According to r²SCAN+rVV10, Cd₃MnSe₄ [P3m1, no. 156] has an E_form of -0.76 eV/atom.
At the r2SCAN level, Cs₆TlPb₈ [R3̄, no. 148] shows an E_form of -0.31 eV/atom.
According to r2SCAN, potassium tetrafluoroaurate [I4/mcm, no. 140] has an E_form of -1.97 eV/atom.
According to r2SCAN, RaPd₂Ge [R3̄m, no. 166] has an E_form of -0.61 eV/atom.
According to r2SCAN, BaIn₂Te₄ [Cccm, no. 66] has an E_form of -0.98 eV/atom.
At the r²SCAN+rVV10 level, SrY₅As₄ [P3̄m1, no. 164] shows an E_form of -1.41 eV/atom.
According to r2SCAN, TiNb2Au2 [I4mm] has an E_form of -0.27 eV/atom.
At the r2SCAN level, Tc₂Os₆IrC [P3m1, no. 156] shows an E_form of -0.03 eV/atom.